Simulation summary

- CaGaPb [P63/mmc]: SevenNet-l3i5 (machine-learned potential) shear modulus (Hill average) 9.77 GPa, Young's modulus (Hill average) 27.03 GPa, elastic constant C11 57.38 GPa, elastic constant C12 42.90 GPa, elastic constant C13 30.55 GPa, elastic constant C33 39.83 GPa
- MgZn₆Se₅Te₂ [#160], (0001) plane strained biaxially by +1.6%, remaining dimensions unchanged: PBEsol energy relative to the unstrained cell 4.615 meV/atom, mean in-plane stress, positive in tension 1.972 GPa
- MgLaIrGe₂ [#119], uniaxially strained by +2.4% along [001]: PBEsol density of states within about 0.2 eV of the Fermi level 0.469 states/eV per atom, energy relative to the unstrained cell 4.561 meV/atom, uniaxial stress, positive in tension 3.231 GPa
- Rb₂GeClBr₅ [#107]: HSE06 (remark: doubtful) hole mass (harmonic mean over directions) 1.212 m_e